DFT results

formula & symmetry & system & theory & remark & summed spin population Σρ(Ge) [electrons] & summed spin population Σρ(Si) [electrons] \\
\hline
zinc-blende SiGe & #216 & Ge monovacancy ($\mathrm{V_{Ge}}$), an ordered alloy, charge -2, spin 1, about D2d symmetry & PBEsol on HSE06 geometries & a lower, rearranged state exists; the state is in doubt & 0.72 & 1.28 \\